Simulation summary

Formula	Symmetry	Case	Method	Remark	Result
gas-phase dissociative ionization e⁻ + ZrF3(NMe2) → ZrF3 + NMe2⁺ (rearranged) + 2 e⁻	-	-	PBE0-D3(BJ)//ωB97X-D3(BJ)	not checked against measurements	thermochemical threshold energy at 0 K 9.65 eV
amorphous oxide of In and Ga in the atomic ratio 3:1	-	O atom (bonded to 3 In and 1 Ga; 2.69 Å from the defect) at an O vacancy holding two H (charge +2; as one H on metal and a hydroxyl; the missing O was bonded to 3 In and 1 Ga; nearest metals In at 2.1 Å, Ga at 2.2 Å, In at 2.2 Å, In at 2.5 Å and In at 3.4 Å)	HSE06 on r2SCAN geometries	such values missed their lab check; a learned potential made the glass	quadrupole coupling C_Q of ¹⁷O 1.93 MHz
rock-salt MgO	-	Pd_Mg, charge -1, spin 1/2, about D4h symmetry, nucleus: Pd with 6 O at 2.24 to 2.38 Å, part of the defect and with the most spin	PBEsol on HSE06 geometries	-	net spin on the atom (in its Voronoi cell) 0.704 electrons
polar orthorhombic HfO₂	Pca2₁	N_O, O site surrounded by 4 Hf atoms averaging 2.18 Å away, m_tot(q = +7) = 0 μB, m_tot(q = +6) = 1 μB	HISS	it has rearranged away from the named sites; a lower electronic state was found; one charge is never the lowest (negative U); an unsure charge correction; the carrier changes its orbital on the way; one vibration describes it poorly; a lower structure may be missing; such barriers missed their lab check, and real ones can be far lower	Marcus capture barrier (electron capture at charge +7) 0.15 eV; classical capture barrier from the configuration-coordinate curves (hole capture at charge +6) 0.39 eV; Marcus capture barrier (hole capture at charge +6) 0.21 eV
CN₄Si₂	Aea2	Rh_Si	DD-RSH-CAM	-	zero phonon line (electron capture at charge 0) 4.78 eV; relaxation energy (electron capture at charge 0) 0.87 eV; mean phonon energy (electron capture at charge 0) 115 meV; classical barrier to nonradiative capture (electron capture at charge 0) 4.37 eV; emission peak if radiative (electron capture at charge 0) 3.90 eV; emission width at 300 K (electron capture at charge 0) 0.76 eV
zinc-blende GaP	-	O_P-Hᵢ associate, charge +1, spin 1/2, about Cs symmetry, nucleus: P with 4 Ga at 2.34 to 2.36 Å, 2.34 Å from the atom with the most spin	PBEsol on HSE06 geometries	this charge is never the stable one	net spin on the atom (in its Voronoi cell) 0.042 electrons
the gas-phase dissociative electron attachment e⁻ + SbMe2(NEtMe) → SbMe2⁻ + NEtMe	-	-	B2GP-PLYP-D3(BJ)//ωB97X-D3(BJ)	not checked against measurements	thermochemical threshold energy at 0 K 1.43 eV
monoclinic O₂Zr	P2₁/c	Ir_Zr, spin state with total moment 1 μB for defect charge -4 and 0 μB for defect charge -5	r2SCAN	it has rearranged away from the named sites; one charge is never the lowest (negative U)	mass-weighted displacement ΔQ between the charge states (-4/-5) 3.44 amu^½ Å; largest displacement of an atom between the charge states (-4/-5) 0.17 Å
single Sb adatom at a triangular-microfacet step edge (B step) on the (111) face of Pd	-	-	PBEsol	not checked against measurements; the program warned about an electronic state	adsorption energy at the step's foot, from the free atom (negative if bound) -5.865 eV
the intermediate in the aqueous cleavage of the Ge-Si bond of GeH(OH)2-SiH3 (a cluster model of SiGe) by water (helped by H3PO4)	-	3 further explicit waters, etchant at 1 mol/L, direct path with no adduct; at this point: with the bond broken and a new group on the center	ωB97M-V/SMD//B3LYP-D4	-	intrinsic atomic orbital charge on the central Ge 1.52 e; intrinsic atomic orbital charge on the leaving Si -0.25 e
rutile GeO2	P42/mnm	Fe on Ge's site, charge -1, spin 5/2, about D2h symmetry, nucleus: Ge with 6 O at 1.85 to 1.93 Å, 3.42 Å from the atom with the most spin, mean of 4 alike	r2SCAN on HSE06 geometries	-	quadrupole coupling eQVzz/h of ⁷³Ge 10.9 MHz; net spin on the atom (in its Voronoi cell) 0.003 electrons
single Ni atom adsorbed on a free-standing β-arsenene monolayer	-	-	HSE06	such values missed their lab check	transition level above valence band (0/-1) 2.12 eV; transition level below conduction band (0/-1) 0.15 eV; transition level relative to the vacuum level (0/-1) -3.74 eV
octafluorocyclobutane adsorbed on amorphous Al2O3 with 7.2 F per nm²	-	molecular adsorption, coverage 0.90 nm⁻²	rev-vdW-DF2//r2SCAN+rVV10	not checked against measurements; one small patch, and a learned potential made the glass; the surface is metastable, as it has a lower form	adsorption energy (negative if bound) -0.40 eV
upward diffusion of subsurface nitrogen at the Al/Rh-terminated (110) facet of RhAl	-	1.3 × 10¹⁴ N atoms/cm², migration from the most favorable site 2.15–4.3 Å deep to the most favorable one no deeper than 2.15 Å	r2SCAN+rVV10 on rescaled rev-vdW-DF2 geometries	not checked against measurements; not the effective barrier, as the route passes a lower minimum that would trap the atom	energy of the saddle point relative to the starting site (without zero-point energy) 0.41 eV
rhombohedral perovskite AlLaO₃	-	Ce_Al	r2SCAN with HSE06 band edges	less sure for a partly filled d or f shell; r2SCAN misplaces the host's 4f levels; the host's gap may be too narrow; not checked against measurements	transition level above valence band (+1/0) 4.32 eV; transition level below conduction band (+1/0) 1.00 eV
amorphous Ta2O5 with 4.7 OH per nm²	-	surface O atom (bonded to Ta, and to Hf of the adsorbate; 1.0 Å below the adsorbate-free surface's top heavy atom) beside the adsorbed product of the step O-H* + O-Hf(NMe2)3* → (O)2Hf(NMe2)2* + HNMe2 (earlier: Hf(NMe2)4 binds at O-H and loses NMe2 as HNMe2), coverage 0.79 per nm²	r2SCAN+rVV10	one small patch, and a learned potential made the glass; the surface is metastable, as it has a lower form; the product may have lower forms	bond length O-Ta 1.91 Å; bond length O-Hf (to the adsorbate) 1.99 Å
O-deficient orthorhombic Pca2_1 ZrO₂ with uncompensated vacancies on 1.56% of the O sites	-	(001) orientation, +2% equibiaxial strain, Zr₃₂O₆₃ simulation cell, homogeneous P reversal via Pbcm, O traversing the metal-ion planes	LDA	not checked against measurements	switching barrier 108.1 meV per formula unit; energy of the reversed state relative to the start, with the dopants left in place 0.1 meV per formula unit; spontaneous polarization (half the charge switched along c) 65.8 μC/cm²
Ge(100) (2×1) dimer surface, one SH and one H per dimer, SH on the same-side atom of successive dimers	-	reaction S-H* + SiH3(NiPr2) → S-SiH3* + HNiPr2 (first ligand exchange), in-plane supercell area 1.28 nm²	ωB97M-V//r2SCAN+rVV10	r2SCAN+rVV10 missed its lab check on barriers	activation barrier (from the adsorbed state) 0.51 eV; transition-state energy (relative to the separated reactants) -0.13 eV; reverse barrier (from the adsorbed products) 0.94 eV; overall barrier (largest rise from any state to a later one, desorption included) 0.53 eV
gas-phase abstraction SiH(N(CH3)2)3 + NH2 → Si(N(CH3)2)3 + NH3	-	-	transition-state theory with Eckart tunneling on PBE0-D3(BJ)//ωB97X-D3(BJ)	-	log10 of the rate constant in cm³ molecule⁻¹ s⁻¹ (100 °C, high-pressure limit) -12.3; log10 of the rate constant in cm³ molecule⁻¹ s⁻¹ (200 °C, high-pressure limit) -12.3; log10 of the rate constant in cm³ molecule⁻¹ s⁻¹ (300 °C, high-pressure limit) -12.3; log10 of the rate constant in cm³ molecule⁻¹ s⁻¹ (400 °C, high-pressure limit) -12.3
gaseous BCl(NH2)2	-	name: diaminochloroborane	binary-encounter-Bethe (BEB) theory on Hartree-Fock orbitals with an ωB97M-V threshold	this method missed its lab check	peak total electron-impact ionization cross section 9.81 Å²
h-BN	-	Mg_B-O_N associate, at the measured lattice, charge +1, spin 1/2, about Cs symmetry, nucleus: Mg with 1 O at 1.95 Å and 3 N at 1.95 to 2.12 Å, part of the defect, 1.95 Å from the atom with the most spin	HSE06	the isotropic part lacks core polarization	isotropic ²⁵Mg hyperfine coupling a 10.4 MHz; axial ²⁵Mg hyperfine coupling b (A∥ = a + 2b) -0.65 MHz
protonolysis reaction Ta(CH₃)₃Cl₂(g) + HBr(g) → Ta(CH₃)₂BrCl₂(g) + CH₄(g)	-	-	CCSD(T)//ωB97X-D3(BJ)	the same calculation in ωB97M-V missed its lab check on activation energies; its basis overbinds saddles with such heavy atoms, so the barrier is probably too low	activation enthalpy at 298 K (from separated reactants, singlet path) 21.8 kJ/mol
GaSb	F-43m	in hydrostatic tension	r2SCAN	-	strain energy (at 0.8% mean linear strain) 2.7 meV/atom; strain energy (at 2% mean linear strain) 15.9 meV/atom; strain energy (at 4% mean linear strain) 59.3 meV/atom; strain energy (at 6% mean linear strain) 124.3 meV/atom; strain energy (at 8% mean linear strain) 206.1 meV/atom; strain energy (at 10% mean linear strain) 300.4 meV/atom
aqueous cleavage of the Si-Si bond of SiF3-SiH2PH2 (a cluster model of phosphorus-doped silicon) by HF	-	3 added explicit waters, c(etchant) = 1 mol/L, along the associative path	r2SCAN-D4/SMD//B3LYP-D4	this method missed its lab check; the change with temperature is unreliable	log10 of the Eyring rate per bond in s⁻¹ (80 °C, 1 mol/L of etchant) -2.5
the reaction RuCl2(CO)3* → RuCl2(CO)2* + CO* on Ru(0001) precovered with 13.8 Al per nm²	-	1.02 nm² cell	rev-vdW-DF2	this method missed its lab check on clean surfaces' barriers; an adsorbed state may be short-lived; it may split as it lands; the surface itself rearranges; only an estimate, as no saddle converged	activation barrier from the adsorbed reactant 1.23 eV
the reaction Pt(MeCp)(CH3)3* + H* → Pt(MeCp)(CH3)2* + CH4* on Pt(111)	-	-	rev-vdW-DF2	this method puts whole depositions too far uphill; an adsorbate's ring lies on the surface, and has nearly left its metal	reaction energy (each species adsorbed separately) -1.97 eV
monoclinic (P21/c) ZrO2 with Se on 3.12% of the anion sites	-	stress-free, Zr32O62Se2 cell	r2SCAN+rVV10	not checked against measurements	shortest edge of the pseudocubic cell 5.157 Å; middle edge of the pseudocubic cell 5.251 Å; longest edge of the pseudocubic cell 5.300 Å
organosilicate glass (SiCOH) with one methyl group to each Si (modelled as Si22C22O33H66)	-	reaction Si-CH3 + CH3OH → Si-OCH3 + CH4 of one molecule with one Si-CH3 bond, at one 1.84 Å bond picked as typical, with the attacked Si bonded to 3 O and 1 C, and the leaving C to 3 H and 1 Si at angles of 110°, 111° and 113° to the bond, before the molecule comes	r2SCAN+rVV10	the glass is a bond-switching model	Bader charge of the attacked Si 3.15 e; Bader charge of the leaving C -0.77 e
4H-CSi	-	Mg_Si-Fᵢ associate, hexagonal Si site, spin moment 1 μB in charge state -2 and 0 μB in charge state -3	HSE06	one charge is never the lowest (negative U); the pair isn't bound at some charges; such values missed their lab check	emission width at 0 K (hole capture at charge -3) 0.40 eV
amorphous oxide with a metal composition of In:Ga:Zn = 4:1:1	-	O atom (bonded to 3 In; 2.61 Å from the defect) at an O vacancy with one H 2.5 Å away (charge -1; as H on metal; the missing O was bonded to 4 In; the metals nearest to the vacant site are In at 1.9 Å, In at 2.0 Å, In at 2.0 Å, In at 2.4 Å and In at 3.7 Å)	HSE06 on r2SCAN geometries	such values missed their lab check; a learned potential made the glass; the structure isn't a minimum in HSE06; it may ionize in a larger cell; metals trap two of the electrons, and in HSE06 such forms are almost never as stable as charge +1; includes a lasting rearrangement of the glass; the sign means little, as η is near 1	quadrupole coupling C_Q of ¹⁷O 4.63 MHz
bilayer of GaSe-type Ga2SSe (S-Ga-Ga-Se from the bottom) on ZrS2 midway between AbC AbbA and AbC BccB stacking	-	stacking sequence read from the bottom up, capital letters denote anions, lattice-matched by strain	r2SCAN+rVV10	not checked against measurements	energy relative to AbC AbbA stacking 20.24 meV per unit cell; interlayer spacing between the facing atomic planes 3.203 Å; electrostatic potential step (vacuum above minus below) 266.2 mV
gaseous In(MeCp)	-	name: (methylcyclopentadienyl)indium	binary-encounter-Bethe (BEB) theory on G0W0 levels//ωB97X-D3(BJ)	this method missed its lab check	peak total electron-impact ionization cross section 20.0 Å²